Computed values

| Formula | Symmetry | Functional | Density of electronic states at ε$_{F}$ [per eV per atom] |
|---|---|---|---|
| intermetallic NbRhZn | Imm2 | DFT (r2SCAN) | 0.52 |
| Mg$_{2}$RhGe$_{2}$ (magnesium rhodium germanide) | P4/mbm | DFT (r2SCAN) | 0.18 |
| V$_{5}$GaSi$_{2}$ (vanadium gallium silicide) | I4/mcm | DFT (r2SCAN) | 0.76 |
| Pd$_{7}$InBi$_{2}$As$_{2}$ (palladium indium bismuth arsenide) | C2/m | DFT (r2SCAN) | 0.42 |
| YPdSb | P63mc | DFT (r2SCAN) | 0.074 |
| intermetallic Th$_{7}$Ni$_{3}$ | P6$_{3}$mc | DFT (r2SCAN) | 1.08 |
| YAu$_{4}$Ge$_{2}$ (yttrium gold germanide) | Cmmm | DFT (r2SCAN) | 0.28 |
| intermetallic WMo$_{3}$Cr$_{4}$ | Pmmm | DFT (r2SCAN) | 0.46 |
| intermetallic NbRhIr$_{4}$ | Cmmm | DFT (r2SCAN) | 0.62 |
| Ag$_{3}$SnF$_{8}$ (silver tin fluoride) | C222 | DFT (r2SCAN) | 0.44 |
| intermetallic VMo$_{5}$ | Cmmm | DFT (r2SCAN) | 0.49 |
| AuCr$_{2}$S$_{4}$ (gold chromium sulfide) | Fd-3m | DFT (r2SCAN) | 0.36 |
| intermetallic La$_{2}$ScAu$_{4}$Al$_{3}$ | P-4m2 | DFT (r2SCAN) | 0.60 |
| intermetallic Ti$_{3}$Rh$_{4}$Sn | Pmma | DFT (r2SCAN) | 0.67 |
| intermetallic Sr$_{3}$Ir$_{2}$In$_{2}$ | Pbcm | DFT (r2SCAN) | 0.39 |
| Ti$_{3}$RhGe$_{2}$ (titanium rhodium germanide) | Immm | DFT (r2SCAN) | 0.78 |